Calculated properties

LiGeBiSe3 (Pm)
functional: MS1
calculated band gap: 0.17 eV

Sc3AgZn2 (P-3m1, trigonal)
functional: PET-OMat-S (machine-learned potential)
Voigt–Reuss–Hill shear modulus: 37.81 GPa
VRH Young's modulus: 96.89 GPa
elastic stiffness constant C11: 134.8 GPa
elastic stiffness constant C12: 48.51 GPa
elastic stiffness constant C13: 38.96 GPa
elastic stiffness constant C33: 142.5 GPa

FeCo2Pt5 (Cm)
functional: EAM (force field)
B0: 254 GPa

Sc2InS (R-3m, rhombohedral)
functional: LDA
elastic stiffness constant C13: 68.84 GPa
elastic stiffness constant C33: 149.9 GPa
elastic stiffness constant C44: 63.11 GPa
Poisson's ratio (Voigt–Reuss–Hill average): 0.270
vL (polycrystal): 5.573 km s⁻¹
shear sound speed (polycrystalline): 3.129 km s⁻¹

Ga4BP5 (R3m, rhombohedral), at a pressure of 9 GPa
functional: LDA
calculated band gap: 0.72 eV

Pt5Cu (P-62m)
functional: MACE-MPA-0 (machine-learned potential)
lowest Γ-point phonon frequency excluding acoustic modes (imaginary reported as negative): 41.51 cm⁻¹

MnFe4Co2Ni (I4/mmm)
functional: rVV10
net magnetization: 2.10 μ_B/atom

Pb4SSe2Te (Imma, orthorhombic), Imma ordering, 46% unlike pairs
functional: GFN1-xTB (tight binding)
volume: 26.3 Å³ per atom